| Crystal | Space group | Case | Theory | Remark | Formation energy of a pair of neighbouring anti-site defects [eV] |
|---|---|---|---|---|---|
| 3C-carborundum | - | interchange of one C atom and one Si atom, charge: 0 | r²SCAN | - | 5.96 |
| β-diarsenic tritelluride | - | interchange of one As atom and one Te atom, charge: 0 | r2SCAN+rVV10 | - | 0.55 |
| Ba5Pt2O9 | #150 | interchange of one Ba atom and one Pt atom, charge: 0 | r²SCAN | - | 0.13 |
| hexagonal copper(II) sulphide | - | interchange of one Cu atom and one S atom, charge: 0 | r²SCAN | ends as another defect, in which an exchanged atom lies far from the site that it was given | 2.84 |
| β-germanium disulphide | - | interchange of one Ge atom and one S atom, charge: 0 | r2SCAN+rVV10 | ends as another defect, in which an exchanged atom lies far from the site that it was given | 2.99 |
| Gd5Ru2O12 | #12 | interchange of one Gd atom and one Ru atom, charge: 0 | r²SCAN | - | 3.28 |
| GeAs2Te4 | #166 | interchange of one As atom and one Ge atom, charge: 0 | r2SCAN+rVV10 | - | 0.10 |
| AgZn2GaSe4 | I-42m | Ag and Zn on each other's sites, charge: 0 | r²SCAN | - | 0.32 |
| GeSiTe3 | #162 | interchange of one Ge atom and one Si atom, charge: 0 | r2SCAN+rVV10 | - | 0.34 |
| InWO4 | #65 | interchange of one In atom and one W atom, charge: 0 | r2SCAN+U | - | 1.28 |
| LaYPd2Ga2 | P-3m1 | La and Y on each other's sites, charge: 0 | r²SCAN | - | 0.16 |
| CrB-type strontium monosilicide | #63 | interchange of one Si atom and one Sr atom, charge: 0 | r²SCAN | ends as another defect, in which an exchanged atom lies far from the site that it was given | 4.79 |
| S8O | Pca21 | O and S on each other's sites, charge: 0 | r2SCAN+rVV10 | ends as another defect, in which an exchanged atom lies far from the site that it was given | 0.51 |
| Sr6YFe(BO3)6 | #148 | interchange of one Sr atom and one Y atom, charge: 0 | r2SCAN+U | - | 0.86 |
| InPS4 | #82 | interchange of one P atom and one S atom, charge: 0 | r²SCAN | - | 4.20 |
| TiW | #38 | interchange of one Ti atom and one W atom, charge: 0 | r²SCAN | - | 0.07 |